Computed values

formula & symmetry & case & theory & remark & result & experiment \\
\hline
Ru₂B₃ & P6₃/mmc, no. 194 & point defect Au_Ru, site fraction 1/16 & r2SCAN+SOC & - & density of states within about 0.4 eV of the Fermi level 0.223 states/eV per atom & - \\
Ti₃Cr₂C₂N₃ & R3̄m, no. 166 & point defect V_C⁰, 40 atoms per supercell & r2SCAN+rVV10 & - & density of states within about 0.4 eV of the Fermi level 0.277 states/eV per atom; spin polarisation near the Fermi level -17.09 %; net spin moment of the cell 18.41 μB; largest spin moment on one atom 2.339 μB & - \\
Pt₂Cu₃ & P4₂/m, no. 84 & point defect Ga_Pt, site fraction 1/12 & HSE12s & - & density of states within about 0.4 eV of the Fermi level 0.284 states/eV per atom & - \\
Ta4VS8 & Cm & - & AM05 & - & density of states within about 0.4 eV of the Fermi level 0.554 states/eV per atom; spin polarisation near the Fermi level 29.74 %; largest spin moment on one atom 1.887 μB & - \\
SnGe3O8 & C2/m & V substituting for Ge (site 2 of 2), 1 in 9 & HSE06 hybrid DFT & - & lattice constant a 8.953 Å; lattice constant b 5.920 Å; lattice constant c 4.508 Å; mean distance from the doped site to its 6 nearest neighbours 1.917 Å; change in volume per atom 0.395 % & - \\
Zr₃Ir₂NiZnAl₂ & Cm, no. 8 & point defect Ta_Zr (site 1 of 2), site fraction 1/9 & HSE06 hybrid DFT & - & substitution energy 0.80 eV & - \\
pyrite IrO₂ & - & point defect Si_O, site fraction 1/32 & HSE06 hybrid DFT & - & substitution energy 1.97 eV & - \\
TaSe₂ & Cm, no. 8 & point defect Si_Se (site 1 of 2), site fraction 1/24 & N12 & doubtful: it includes the strain energy of another functional's geometry & substitution energy 2.34 eV & - \\
Sc₂RuZn₂ & I4/mmm, no. 139 & point defect Cu_Zn, site fraction 1/10 & HSE06 hybrid DFT & - & density of states within about 0.4 eV of the Fermi level 0.212 states/eV per atom & - \\
ordered Cd₀.₂₅Zn₀.₇₅S(112̄0) & R3m, no. 160 & slab thickness = 9.6 Å & Stillinger-Weber (force field) & - & surface energy 1.08 J/m2 & - \\
epsilon-Au₃In(001) & - & slab thickness = 20.5 Å & r2SCAN+SOC & - & calculated band gap 0.00 eV & - \\
ScTi₃Co₈ & R3m, no. 160 & - & r2SCAN meta-GGA & doubtful: a missing or small moment may come from starting with too little spin, or none & lattice constant a 4.685 Å; lattice constant c 22.98 Å; density 7.528 g/cm³; mean distance to the nearest neighbour 2.456 Å; mean distance from Co to its 6 nearest neighbours 2.343 Å & - \\
Hg2STe & I-42d & (110) surface, 8.8 Å film & r2SCAN meta-GGA & - & surface energy 0.16 J/m2 & - \\
MnWIr₆ & P6̄m2, no. 187 & - & PET-OMat-S (machine-learned potential) & not the ground state & transverse speed of sound in a polycrystal 2.746 km/s; elastic Debye temperature 374.4 K & - \\
TaW₃ & Immm, no. 71 & - & MACE-MPA-0 (machine-learned potential) & - & lowest optical phonon at the zone centre (negative if imaginary) 147.1 cm⁻¹ & - \\
FePdP(100) & P4/nmm, no. 129 & slab thickness = 5.4 Å & DFT-LDA & doubtful: it includes the strain energy of another functional's geometry & surface energy 2.26 J/m2 & - \\
Sr2LaRh4Sb3 & C222 & Ru substituting for Rh (site 1 of 3), 1 in 12 & DFT (PBEsol) & - & substitution energy 0.70 eV & - \\
CaZnHf₂N₄ & Cmcm, no. 63 & - & HSE06 hybrid DFT & - & calculated widest gap near the Fermi level 1.607 eV; calculated gap between filled and empty levels 1.607 eV & - \\
La₃In₂Ga₂(010) & C2/m, no. 12 & slab thickness = 8.3 Å & HSE12 & - & work function 3.14 eV & - \\
Ca₂Ni₆GeC & R3̄m, no. 166 & point defect Ag_Ni, site fraction 1/24 & HSE06 hybrid DFT & - & substitution energy 1.15 eV & - \\
HfPt₂Au & - & (110)-oriented film, approximately 12 Å thick, with Ag on the outermost Au sites & DFT-LDA & - & density of states within about 0.2 eV of the Fermi level 0.364 states/eV per atom & - \\
CoCu4 & R-3m & (10-11) surface, 8.6 Å film & r2SCAN meta-GGA & - & surface energy 1.94 J/m2 & - \\
Sr₄RhPt(001) & C2/c, no. 15 & slab thickness = 11.1 Å & DFT (PBEsol) & - & work function 2.69 eV & - \\
MgSe & R3m & P substituting for Se (site 3 of 3), 1 in 12 & r2SCAN+D3(BJ) & - & calculated widest gap near the Fermi level 2.617 eV; calculated gap between filled and empty levels 0.000 eV & undoped MgSe (zincblende, F-43m): band gap = 4.0 eV \\
Sc₂HfPd₃Ge₃(010) & Amm2, no. 38 & slab thickness = 5.8 Å & HSE06 hybrid DFT & - & density of states within about 0.2 eV of the Fermi level 0.454 states/eV per atom & - \\
Ca4SnGeTe6 & C2/m & - & MACE-MPA-0 (machine-learned potential) & - & elastic Debye temperature 234.4 K & - \\
LaPdIn(101̄0) & P6̄2m, no. 189 & slab thickness = 19.7 Å & HSE06 hybrid DFT & - & work function 2.75 eV & - \\
Au₂Sn₂Sb & Cmc2₁, no. 36 & - & DFT (PBEsol) & - & density of states within about 0.4 eV of the Fermi level 0.389 states/eV per atom & - \\
Zr₂AlN(112̄0) & R3̄m, no. 166 & slab thickness = 4.8 Å & optB88-vdW & - & calculated band gap 0.00 eV & - \\
ZrRhAs(110) & F4̄3m, no. 216 & slab thickness = 4.3 Å & HSE06 hybrid DFT & - & calculated smallest direct gap 1.011 eV & - \\
SrNi₂Ga₂ & I4/mmm, no. 139 & - & r2SCAN+rVV10 & - & volume 17.9 Å³/atom & - \\
C₃N & Cmmm, no. 65 & point defect C_N⁰, 32 atoms per supercell & HSE06+D3(BJ) & - & calculated gap between filled and empty levels 0.000 eV & - \\